At the LAK + Landauer transport level, W substituting for Ti at the (113) twin boundary in C54 TiSi2 (1.4 solute atoms per nm², with a the shortest axis and c the longest) (remark: the same calculation in r2SCAN missed its lab check on pure metals' clean boundaries; the solute hardly binds there; the solute's site lies off the boundary plane; may not be converged) shows a ΔRA relative to the clean boundary of 0.24 fΩ m², a specific resistance of 1.90 fΩ m², an electron reflection coefficient R (mean) of 53.5 % and a ballistic Landauer conductance per unit area of 0.2810 ×10¹⁵ S/m².
According to r2SCAN+rVV10, antipolar orthorhombic (Pbca) ZrO2 with Mg on 3.12% of the cation sites and compensating vacancies on 1.56% of the O sites (clamped to the polar phase's (111) plane at +1% biaxial strain, in its own lowest orientation, one quasi-random Zr31MgO63 cell) (remark: not checked against measurements) has an energy relative to the polar orthorhombic Pca2_1 film of -3.8 meV per formula unit.
According to r²SCAN, an In atom (bonded to 5 O; 2.89 Å from the defect) at an O vacancy (charge 0; the missing O was bonded to 3 In and 1 Ga; nearest metals Ga at 1.4 Å, In at 1.8 Å, In at 2.3 Å, In at 2.9 Å and Ga at 3.7 Å) in amorphous 3:2:1 indium-gallium-zinc oxide (remark: not checked against measurements; a learned potential made the glass; the structure isn't a minimum in HSE06; with the core hole its sign may differ) has an initial-state In 1s core-level binding energy shift relative to the In average in the defect-free film of 0.38 eV and an In 1s binding energy shift in the initial-state approximation, relative to the same atom without the defect of 0.04 eV.
At the RPBE//rev-vdW-DF2 level, the reaction Si2* → 2 Si* on Si-terminated MnP-type RhSi(011) (axes b < a < c) (remark: not checked against measurements) shows a surface reaction energy ΔE, each adsorbate in its own cell of -0.59 eV.
According to PBEsol on HSE06 geometries, the Cu interstitial in monoclinic HfO2 (charge 0, spin 1/2, about C1 symmetry, nucleus: Hf with 7 O at 2.08 to 2.26 Å and 1 Cu at 2.70 Å, 2.7 Å from the atom with the most spin) (remark: this charge is never the stable one) has an integrated spin magnetization in the atom's Voronoi volume of 0.092 electrons.
According to RPBE-D3//r2SCAN+rVV10, XeF2 on free-standing graphene (coverage 0.77 per nm², intact) (remark: not checked against measurements) has an adsorption energy, defined as E(adsorbate/surface) − E(surface) − E(free adsorbate) of -0.23 eV.
According to vdW-DF2, B(OMe)3 adsorbed on bare Cu(111) (coverage 1.14 per nm², intact) (remark: the same calculation in r2SCAN+rVV10 missed its lab check) has an adsorption energy, defined as E(adsorbate/surface) − E(surface) − E(free adsorbate) of -0.50 eV.
At the r2SCAN+rVV10//rev-vdW-DF2 level, the reaction Ni(iPr-dad)2* → Ni(CH3CH(CH2)NCHCHNCH(CH3)CH3)(iPr-dad)* + H* on Ni-terminated δ-Ni2Si(100) (axes b < a < c) (iPr-dad: 1,4-diisopropyl-1,4-diazabutadiene) (remark: the same calculation in rev-vdW-DF2 missed its lab check; may include the slab's own magnetism; the barrier may be too low, as DFT didn't follow the whole path) shows an E_a from the adsorbed reactant of 1.05 eV.
At the optB88-vdW//rev-vdW-DF2 level, CH3NH2* on W(110) (remark: the same calculation in rev-vdW-DF2 missed its lab check) shows an energy of adsorption (negative = exothermic) of -1.40 eV and a formation energy relative to CH4(g), NH3(g) and H2(g) of -0.37 eV.
According to PBE0-D3(BJ)//ωB97X-D3(BJ), the gas-phase DEA pathway from IrCl3(OH) to the fragment anion OH⁻ and its neutral counterpart IrCl3 (remark: not checked against measurements) has a thermochemical threshold E_th(0 K) of 0.95 eV.
According to DFT-LDA, polar orthorhombic (Pca21) ZrO2 with Be on 3.12% of the cation sites and compensating vacancies on 1.56% of the O sites ((001) film at 0% biaxial strain, one quasi-random Zr31BeO63 cell) (remark: not checked against measurements) has a mean static relative permittivity at constant strain of 25.3, a through-thickness static dielectric constant at fixed strain of 28.1, a mean electronic dielectric constant of 5.39, an ε_11^S (static, a = long axis) of 21.3, a static dielectric constant along b at fixed strain of 26.6 and a κ along the polar axis c (static, fixed strain) of 28.1.
At the DD-PBE0 level, a water molecule taken up intact or as two OH groups by an amorphous oxide of indium, gallium and zinc in the atomic ratio 4:2:3 (at a site beside a void where it rests at charge 0 as two hydroxyls, with O bonded to Zn at 2.02 Å, In at 2.18 Å, In at 2.43 Å, and O bonded to Zn at 2.01 Å, Zn at 2.07 Å, In at 2.42 Å) (remark: a learned potential made the glass; not checked against measurements, and a related check on crystals missed; one site in one model) shows a reaction energy for dissociation of the molecule into two hydroxyls of -0.38 eV.